First-principles data

[r2SCAN+rVV10 on rev-vdW-DF2 geometries] bare rutile TiO2(110), ordered monolayer of the thiol C8H18S (R-SH → RS* + H*, R = octyl, H* on a surface anion), 2-molecule cell, 3.49 molecules/nm² (remark: not checked against measurements; sensitive to the slab's thickness; protons moved, so the layer isn't quite the equation's product): reaction energy per molecule relative to the uncoated surface and gas-phase molecules (negative = favorable) = -1.54 eV
[r2SCAN+rVV10 on rev-vdW-DF2 geometries] clean TiN(100) surface, ordered monolayer of the carboxylic acid C13H10O2 (R-COOH → RCOO* + ½ H2, R = biphenyl-4-yl), 2-molecule cell, 3.2 molecules/nm² (remark: not checked against measurements): reaction energy per molecule relative to the uncoated surface and gas-phase molecules (negative = favorable) = -3.10 eV, substrate workfunction (WF) before SAM deposition = 2.79 eV
[BEEF-vdW on rev-vdW-DF2 geometries] Si(111):H (1 H per topmost Si), ordered monolayer of the alkyne C14H26 (Si-H* + R-C≡CH → Si-CH=CHR*, R = dodecyl), 2-molecule cell, 5.21 molecules/nm² (remark: not checked against measurements): reaction energy per molecule relative to the uncoated surface and gas-phase molecules (negative = favorable) = -1.45 eV
[r2SCAN+rVV10 on rev-vdW-DF2 geometries] β-Si3N4(0001) with 6.0 OH and 6.0 NH per nm², ordered monolayer of the aminosilane C10H17NSi (O-H* + R-SiMe2(NMe2) → O-SiMe2R* + HNMe2, R = phenyl), 2 molecules per nm², 1 per cell (remark: not checked against measurements): reaction energy per molecule relative to the uncoated surface and gas-phase molecules (negative = favorable) = -1.21 eV
[BEEF-vdW on rev-vdW-DF2 geometries] bare Ru(0001) surface, ordered monolayer of the thiol C11H25NS (R-SH → RS* + ½ H2, R = 11-aminoundecyl), 2-molecule cell, 4.54 molecules/nm² (remark: not checked against measurements): reaction energy per molecule relative to the uncoated surface and gas-phase molecules (negative = favorable) = -2.49 eV, substrate workfunction (WF) before SAM deposition = 5.23 eV
[BEEF-vdW on rev-vdW-DF2 geometries] (1̄11) face of bare monoclinic HfO₂, ordered monolayer of the thiol C18H38S (R-SH → RS* + H*, R = octadecyl, H* on a surface anion), 2-molecule cell, 4.58 molecules/nm² (remark: not checked against measurements; protons moved, so the layer isn't quite the equation's product): reaction energy per molecule relative to the uncoated surface and gas-phase molecules (negative = favorable) = -1.56 eV
[r2SCAN+rVV10 on rev-vdW-DF2 geometries] bare Au(111) surface, ordered monolayer of the thiol C11H24S (R-SH → RS* + ½ H2, R = undecyl), 2-molecule cell, 3.92 molecules/nm² (remark: not checked against measurements; without the metal adatoms that real thiolates bind; without the herringbone reconstruction): reaction energy per molecule relative to the uncoated surface and gas-phase molecules (negative = favorable) = -1.52 eV
[rev-vdW-DF2] bare Cu(100) surface, ordered monolayer of the carboxylic acid C13H26O2 (R-COOH → RCOO* + ½ H2, R = dodecyl), 2-molecule cell, 4.51 molecules/nm² (remark: not checked against measurements): reaction energy per molecule relative to the uncoated surface and gas-phase molecules (negative = favorable) = -1.88 eV, reaction energy per unit area relative to the uncoated surface and gas-phase molecules (negative = favorable) = -8.5 eV/nm², substrate workfunction (WF) before SAM deposition = 4.81 eV
[BEEF-vdW on rev-vdW-DF2 geometries] clean Cu₂O(111) surface, ordered monolayer of the phosphonic acid C18H39O3P (R-PO(OH)2 → RPO3H* + H*, R = octadecyl, H* on a surface anion), 3-molecule cell, 4.84 molecules/nm² (remark: not checked against measurements; a non-stoichiometric surface may be more stable; not every molecule is bonded to the surface; protons moved, so the layer isn't quite the equation's product; includes a rearrangement of the surface): reaction energy per molecule relative to the uncoated surface and gas-phase molecules (negative = favorable) = -2.62 eV
[rev-vdW-DF2] bare W(110) surface, ordered monolayer of the phosphonic acid C11H25O4P (R-PO(OH)2 → RPO3H* + ½ H2, R = 11-hydroxyundecyl), 2-molecule cell, 4.04 molecules/nm² (remark: not checked against measurements): reaction energy per molecule relative to the uncoated surface and gas-phase molecules (negative = favorable) = -3.62 eV, reaction energy per unit area relative to the uncoated surface and gas-phase molecules (negative = favorable) = -14.7 eV/nm², substrate workfunction (WF) before SAM deposition = 5.12 eV
[optB88-vdW on rev-vdW-DF2 geometries] (001) face of bare monoclinic WO₃, ordered monolayer of the phosphonic acid C12H24F3O3P (R-PO(OH)2 → RPO3H* + H*, R = 12,12,12-trifluorododecyl, H* on a surface anion), 1-molecule cell, 1.84 molecules/nm² (remark: not checked against measurements; protons moved, so the layer isn't quite the equation's product): reaction energy per molecule relative to the uncoated surface and gas-phase molecules (negative = favorable) = -3.41 eV
[BEEF-vdW on rev-vdW-DF2 geometries] bare Mo(110) surface, ordered monolayer of the alkyne C12H5F17 (R-C≡CH → RCC* + ½ H2, R = 1H,1H,2H,2H-perfluorodecyl), 1-molecule cell, 3.58 molecules/nm² (remark: not checked against measurements): reaction energy per molecule relative to the uncoated surface and gas-phase molecules (negative = favorable) = -3.80 eV, substrate workfunction (WF) before SAM deposition = 4.79 eV
[rev-vdW-DF2] (0001)-oriented α-Al₂O₃ with a hydroxylated surface (15.3 bridging OH sites/nm²), ordered monolayer of the aminosilane C12H29NSi (O-H* + R-SiMe2(NMe2) → O-SiMe2R* + HNMe2, R = octyl), 2-molecule cell, 3.41 molecules/nm² (remark: not checked against measurements): reaction energy per molecule relative to the uncoated surface and gas-phase molecules (negative = favorable) = 0.08 eV, reaction energy per unit area relative to the uncoated surface and gas-phase molecules (negative = favorable) = 0.3 eV/nm²
[optB88-vdW on rev-vdW-DF2 geometries] bare Co(0001), ordered monolayer of the amine C18H39N (R-NH2 → RNH2*, R = octadecyl), 4.76 molecules per nm², 1 per cell (remark: not checked against measurements): reaction energy per molecule relative to the uncoated surface and gas-phase molecules (negative = favorable) = -2.84 eV
[optB88-vdW on rev-vdW-DF2 geometries] bare Ir(111) surface, ordered monolayer of the thiol C12H26S (R-SH → RS* + ½ H2, R = dodecyl), 1-molecule cell, 3.93 molecules/nm² (remark: not checked against measurements; a thicker slab probably binds a little more strongly): reaction energy per molecule relative to the uncoated surface and gas-phase molecules (negative = favorable) = -3.03 eV
[optB88-vdW on rev-vdW-DF2 geometries] bare Rh(111) surface, ordered monolayer of the thiol C12H26S (R-SH → RS* + ½ H2, R = dodecyl), 1-molecule cell, 5.36 molecules/nm² (remark: not checked against measurements): reaction energy per molecule relative to the uncoated surface and gas-phase molecules (negative = favorable) = -3.09 eV
[BEEF-vdW on rev-vdW-DF2 geometries] bare Ag(111) surface, ordered monolayer of the thiol C10H5F17S (R-SH → RS* + ½ H2, R = 1H,1H,2H,2H-perfluorodecyl), 1-molecule cell, 3.47 molecules/nm² (remark: not checked against measurements; without the metal adatoms that real thiolates bind): reaction energy per molecule relative to the uncoated surface and gas-phase molecules (negative = favorable) = -1.27 eV
[r2SCAN+rVV10 on rev-vdW-DF2 geometries] low-cristobalite SiO₂(101) with single (non-geminal) silanols at an areal density of 4.9 nm⁻², ordered monolayer of the aminosilane C11H19NSi (O-H* + R-SiMe2(NMe2) → O-SiMe2R* + HNMe2, R = benzyl), 2-molecule cell, 2.45 molecules/nm² (remark: not checked against measurements): reaction energy per molecule relative to the uncoated surface and gas-phase molecules (negative = favorable) = -1.17 eV
[r2SCAN+rVV10 on rev-vdW-DF2 geometries] (1̄11) face of bare monoclinic ZrO₂, ordered monolayer of the phosphonic acid C12H27O3P (R-PO(OH)2 → RPO3H* + H*, R = dodecyl, H* on a surface anion), 1-molecule cell, 2.25 molecules/nm² (remark: not checked against measurements; protons moved, so the layer isn't quite the equation's product): reaction energy per molecule relative to the uncoated surface and gas-phase molecules (negative = favorable) = -4.57 eV
[r2SCAN+rVV10 on rev-vdW-DF2 geometries] clean AlN(101̄0) surface, ordered monolayer of the thiol C12H26S (R-SH → RS* + H*, R = dodecyl, H* on a surface anion), 2-molecule cell, 2.59 molecules/nm² (remark: not checked against measurements): reaction energy per molecule relative to the uncoated surface and gas-phase molecules (negative = favorable) = -4.10 eV